Calculated properties

Formula  Symmetry  System  Theory  Remark  Result
reaction Cu(hfac)* + H* → Cu* + Hhfac* on Al/Cu-terminated θ-CuAl2(101)  -  Hhfac: hexafluoroacetylacetone (enol), hfac: hexafluoroacetylacetonate  rev-vdW-DF2  the saddle is only one stage's, and another may be higher; a lower path, on which other bonds change too, may exist; the barrier may be far too high, as the path may not begin at the reactant's lowest pose; DFT didn't follow the whole path  Cu-C distance in the transition state (breaking bond) 2.29 Å; O-H distance in the transition state (forming bond) 1.38 Å; magnitude of the transition state's imaginary frequency (rigid slab) 1316 cm-1; net Bader charge on the adsorbate in the transition state -3.17 e; zero-point correction to the forward barrier -0.07 eV
clean Si(001)-2×1, strained by −1.5% in its plane  -  neutral As atom on Si's site, 2.29 nm² cell  r2SCAN+rVV10  a carrier lies partly on the slab's underside; its k-points omit Γ, so the gap may be too wide  calculated gap of the thin slab with its surface states (with As in the third atomic layer (between the dimer rows)) 0.17 eV; calculated gap of the thin slab with its surface states (with As in the third atomic layer (under a dimer row)) 0.21 eV
polar orthorhombic Pca21 phase of Hf0.5Zr0.5O2 codoped with nitrogen on 1.56% and fluorine on 1.56% of the anion sites  -  stress-free, one quasi-random Hf16Zr16O62NF cell, lowest unconstrained path found for polarization reversal in 32 formula units  DFT-LDA  not checked against measurements  switching barrier 54.7 meV per formula unit
excess chlorine atom in a-Ru37Ta37N26  -  mean over cells, without zero-point energy  PBEsol on rescaled r2SCAN geometries  not checked against measurements; an unconverged hop may be higher; leaves out a cell with no converged saddle; for H in metallic glasses such barriers are mostly above the measured ones; a learned potential made the glass  activation energy of permeation (per atom, from Cl2 gas) 3.40 eV
diamond cubic Si  Fd-3m  In on Si's site next to interstitial Fe, in its lowest form at each charge  DD-r2SCAN  -  lowest principal value of the elastic dipole (positive if it expands the crystal) (charge +1, Fermi level at the valence band top) 7.1 eV; middle principal value of the elastic dipole (positive if it expands the crystal) (charge +1, Fermi level at the valence band top) 11.9 eV; highest principal value of the elastic dipole (positive if it expands the crystal) (charge +1, Fermi level at the valence band top) 12.4 eV
thermal ALD of RuAl on Al/Ru-terminated RuAl(110) from Ru(tmm)(CO)3, then Al(CH3CH(CH2)CH3)3  -  doses: 10 Pa for 2 s then 100 Pa for 10 s, with 5 s purges, tmm: trimethylenemethane  a mean-field microkinetic model on optB88-vdW//rev-vdW-DF2 (worse than guessing on published processes)  this model missed its lab check; the model has no sink for the precursor's carbon, so any that stays limits growth; no growth of RuAl, with solid C favoured; that may be false, as this functional puts deposition too far uphill  net Al growth per cycle (100 °C) 0.021 atoms/nm²; net Ru growth per cycle (100 °C) 0.011 atoms/nm²; net Al growth per cycle (200 °C) 0.0070 atoms/nm²; net Ru growth per cycle (200 °C) 0.00 atoms/nm²; net Al growth per cycle (300 °C) 0.00 atoms/nm²; net Ru growth per cycle (300 °C) 0.00 atoms/nm²
TiAl intermetallic  P4/mmm, tetragonal  L10 structure, in uniaxial strain normal to (001), lateral lattice held  DFT (r2SCAN)  run without spin, though a magnetic state lies lower at the highest stress; past the first instability in r2SCAN  distance between the Ti-Al neighbours that the load stretches most (at 42% tensile strain) 3.503 Å
β-Si3N4(0001) with NH2 and NH coverages of 6.0 and 6.0 nm⁻²  -  band of the antisymmetric Si-N stretch of NH bonded to two Si (one mode per cell) at the reacting site after the step N-H* + SiPh(OMe)3 → N-SiPh(OMe)2* + MeOH, 1.5 nm² cell  r2SCAN+rVV10  not checked against measurements; the product may have lower forms  infrared intensity (per cell, field normal to the surface) 110 km/mol
gas-phase abstraction Al(CH3CH(CH3)O)(CH3)2 + H → Al(CH3CH(CH3)O)(CH2)(CH3) + H2  -  -  r2SCAN-D4//ωB97X-D3(BJ)  the same calculation in ωB97M-V missed its lab check on activation energies  activation enthalpy at 298 K (from separated reactants, doublet path) 2.0 kJ/mol
wurtzite GaN  P63mc  As on N's site next to F on N's site, charge +1, spin 1/2, about C1 symmetry, nucleus: Ga with 3 N at 1.93 to 1.94 Å and 1 As at 2.31 Å, 3.69 Å from the atom with the most spin  PBEsol on HSE06 geometries  this charge is never the stable one  quadrupole coupling eQVzz/h of ⁶⁹Ga 8.16 MHz; net spin on the atom (in its Voronoi cell) 0.011 electrons
tetragonal SrTiO3  I4/mcm  Ru on Ti's site, charge -1, spin 1/2, about C4h symmetry, nucleus: O with 2 Ti at 1.93 to 1.99 Å and 2 Sr at 2.67 to 2.68 Å, 4.47 Å from the atom with the most spin, mean of 4 alike  DD-PBE0 on HSE06 geometries  some of the distortion may be the host's own  isotropic ¹⁷O hyperfine coupling a -0.46 MHz; axial ¹⁷O hyperfine coupling b (A∥ = a + 2b) -0.62 MHz; quadrupole coupling eQVzz/h of ¹⁷O -1.01 MHz; net spin on the atom (in its Voronoi cell) 0.003 electrons
the transition state of the gas-phase protolysis NbI5 + HN(CH3)2 → Nb(N(CH3)2)I4 + HI  -  singlet path, step 2 of 2  ωB97X-D3(BJ)  -  H-I distance (bond that the reaction forms) 1.81 Å; H-I Mayer bond order (bond that the reaction forms) 0.73